- trigonal Al₄In₂N₃P₃ in P3m1, trigonal, Ge_Al center (site 4 of 4), on 1 of 12 sublattice sites: PET-OMat-S (machine-learned potential) substitutional energy 1.11 eV
- tetragonal Al₂MgSe₄ in I-4, tetragonal, Sb_Se center, on 1 of 20 sublattice sites: PET-OMat-S+D3(BJ) (machine-learned potential) substitutional energy 2.70 eV
- triclinic bismuth orthotantalate (BiTaO₄) in P-1, triclinic, Pt_Bi center (site 2 of 2), on 1 of 4 sublattice sites: HSE06 substitutional energy 3.48 eV
- fluorite-type In₂Pt, Hg_In center, on 1 of 16 sublattice sites: PBEsol substitutional energy 0.63 eV